DFT results

[r²SCAN+rVV10] HgIn2O4 [Fd-3m]: average volume per atom = 14.1 Å³ per atom
[r²SCAN] MgCo6B6 [Cmmm]: average volume per atom = 8.5 Å³ per atom
[r²SCAN+U] LiCrF4 [I4_1md]: average volume per atom = 10.4 Å³ per atom
[r²SCAN+rVV10] Au3NbTe4 [P-43m]: average volume per atom = 29.9 Å³ per atom
[r²SCAN+D4] C3H7O3Br [P1]: average volume per atom = 11.2 Å³ per atom
[r²SCAN+rVV10] AgAsCl [P-3m1]: average volume per atom = 23.7 Å³ per atom
[r²SCAN] KMgPd2H6 [Fm-3m]: average volume per atom = 9.8 Å³ per atom
[r²SCAN] LiTlF2 [P4/nmm]: average volume per atom = 14.6 Å³ per atom